{"compound": "Ni8Zn3Si13", "space_group": "#216", "method": "r2SCAN", "density [g/cm³]": 5.43, "energy above competing phases [meV/atom]": 10, "cohesive energy [eV/atom]": 4.62, "states at Fermi level [per eV per atom]": 0.23}
{"compound": "Y4InTe3", "space_group": "#221", "method": "r2SCAN", "density [g/cm³]": 5.99, "energy above competing phases [meV/atom]": 17, "cohesive energy [eV/atom]": 4.54, "states at Fermi level [per eV per atom]": 0.34}
{"compound": "CuSc2Ti5O14", "space_group": "#2", "method": "r²SCAN+U", "density [g/cm³]": 3.96, "energy above competing phases [meV/atom]": 44}
{"compound": "MoZn4In8Sn3Sb15Te", "space_group": "#8", "method": "r²SCAN+rVV10", "density [g/cm³]": 5.71, "cohesive energy [eV/atom]": 2.85, "states at Fermi level [per eV per atom]": 0.051}
{"compound": "Li4Zn2GaAsS8", "space_group": "#5", "method": "r²SCAN+rVV10", "density [g/cm³]": 2.92, "energy above competing phases [meV/atom]": 36, "cohesive energy [eV/atom]": 3.50}
{"compound": "Al2O3", "space_group": "P-31m", "observed": "Al2O3 (phase not stated): density = 3.98 g/cm³ (single crystal, whisker), cohesive energy = 3076 kJ/mol (298.15 K, enthalpy of atomisation at 298 K)", "method": "r2SCAN", "density [g/cm³]": 3.21, "energy above competing phases [meV/atom]": 207, "cohesive energy [eV/atom]": 6.24}
{"compound": "VO2(B)", "space_group": "#12", "observed": "density = 4.05 g/cm³ (VO2(B)); VO2 (P21/c): cohesive energy = 5.96 eV per atom (heats of formation)", "method": "r2SCAN", "density [g/cm³]": 4.07, "energy above competing phases [meV/atom]": -12, "cohesive energy [eV/atom]": 6.09, "states at Fermi level [per eV per atom]": 0.30}
{"compound": "TiRe5N3", "space_group": "#186", "method": "r2SCAN", "density [g/cm³]": 16.59, "energy above competing phases [meV/atom]": 34, "cohesive energy [eV/atom]": 6.79, "states at Fermi level [per eV per atom]": 0.25}
{"compound": "Ti2MnRh", "space_group": "#225", "method": "r2SCAN", "density [g/cm³]": 7.61, "cohesive energy [eV/atom]": 5.03, "states at Fermi level [per eV per atom]": 0.235}
{"compound": "Mg30HgZnSe31", "space_group": "#8", "method": "r²SCAN+rVV10", "density [g/cm³]": 4.43, "energy above competing phases [meV/atom]": 38, "cohesive energy [eV/atom]": 3.62}
{"compound": "Ti4Cd4InB6", "space_group": "#156", "method": "r2SCAN", "density [g/cm³]": 6.67, "energy above competing phases [meV/atom]": 42, "cohesive energy [eV/atom]": 4.84, "states at Fermi level [per eV per atom]": 0.29}
{"compound": "GdBi5Ge6Te15", "space_group": "#157", "method": "r²SCAN+rVV10", "density [g/cm³]": 7.00, "energy above competing phases [meV/atom]": 45, "cohesive energy [eV/atom]": 3.20}
{"compound": "Cu2AgZn3", "space_group": "Immm", "method": "r2SCAN", "density [g/cm³]": 8.84, "cohesive energy [eV/atom]": 2.56, "states at Fermi level [per eV per atom]": 0.237}
{"compound": "BaScON", "space_group": "Pmmn", "method": "r²SCAN+rVV10", "density [g/cm³]": 5.35, "cohesive energy [eV/atom]": 5.99}
{"compound": "NaLu2Se3", "space_group": "#194", "method": "r2SCAN", "density [g/cm³]": 7.08, "energy above competing phases [meV/atom]": 28, "cohesive energy [eV/atom]": 4.75, "states at Fermi level [per eV per atom]": 0.21}
{"compound": "TlScO3", "space_group": "#73", "method": "r2SCAN", "density [g/cm³]": 7.36, "energy above competing phases [meV/atom]": 59, "cohesive energy [eV/atom]": 5.17}